Simulation summary

spinel Ti₂LiO₄ in Fd3̄m, no. 227, bands: r2scan, kelvin: 600; r2SCAN+DMFT on the frontier bands at 600 K, paramagnetic; paramagnetic DMFT energy gap in a low-energy model of the frontier bands 0.0 eV; mass enhancement factor from dynamical mean-field theory applied to the frontier bands 1.5; single-axis long-lived local moment of the paramagnetic phase with the frontier bands treated in DMFT 0.2 Bohr magnetons